HSE run on O interstitial near the m-HfO2(001)/a-SiO2 interface, 2.2 Å into the monoclinic HfO2 from interface 1, bonded to 2 Hf + 1 O at charge +2, bonded to 2 Hf + 1 Si at charge -2, Fermi level at the VBM of monoclinic HfO2, against O2 molecules (remark: one site in one model; the defect moves or rebonds away from this site; not converged with the cell's size; its depth differs with its charge; not checked against measurements) finished: formation energy (charge -1) = 3.75 eV, formation energy (charge -2) = 5.40 eV
r²SCAN run on amorphous InGaZnO_x (In/Ga/Zn molar ratio 2/1/2), O atom (bonded to 1 In, 1 Ga and 2 Zn; 3.31 Å from the defect) at an O vacancy with one H 3.5 Å away (charge -1; as H on metal; the missing O was bonded to 2 In and 1 Zn; the metals nearest to the vacant site are In at 1.6 Å, Zn at 1.7 Å, Zn at 1.8 Å, In at 3.6 Å and Zn at 4.0 Å) (remark: not checked against measurements; a learned potential made the glass; metals trap two of the electrons, and in HSE06 such forms are almost never as stable as charge +1; without the cell's charged background, about 0.2 eV higher per unit of positive charge; with the core hole its sign may differ) finished: initial-state O 1s binding-energy shift (relative to its element's mean in the defect-free film) = 0.04 eV, initial-state O 1s binding-energy shift (relative to the same atom without the defect) = 0.00 eV
transition-state theory on r2SCAN+rVV10 run on clean bixbyite-type Y2O3(111), etch step *Y + *OH + HF(g) → *Y-F + H2O(g) (HF turning OH into H2O; once the site has reacted with 1 HF), periodic slab with a lateral area of 1.94 nm² (remark: not checked against measurements; a higher saddle may lie on the way; the barrier may be largely the molecule's release from another site) finished: log10 of the rate of crossing the barrier in s⁻¹ (from the gas at 1 Torr, per free site, 600 °C) = 3.7, log10 of the rate constant of crossing the barrier in s⁻¹ (from the adsorbed state, 25 °C) = -4.4, log10 of the rate constant of crossing the barrier in s⁻¹ (from the adsorbed state, 250 °C) = 3.2, log10 of the rate constant of crossing the barrier in s⁻¹ (from the adsorbed state, 600 °C) = 7.2
r²SCAN run on amorphous In-Zn-O with In:Zn = 1:2, O atom (bonded to 3 In and 1 Zn; 2.23 Å from the defect) at interstitial H (charge -1; as a hydroxyl; nearest metals Zn at 2.5 Å, Zn at 2.5 Å, In at 2.7 Å, In at 2.9 Å and Zn at 3.0 Å) (remark: not checked against measurements; a learned potential made the glass; it may ionize in a larger cell; metals trap two of the electrons, and in HSE06 such forms are almost never as stable as charge +1; includes a lasting rearrangement of the glass; without the cell's charged background, about 0.2 eV higher per unit of positive charge; with the core hole its sign may differ) finished: initial-state O 1s binding-energy shift (relative to its element's mean in the defect-free film) = 0.16 eV, initial-state O 1s binding-energy shift (relative to the same atom without the defect) = -0.08 eV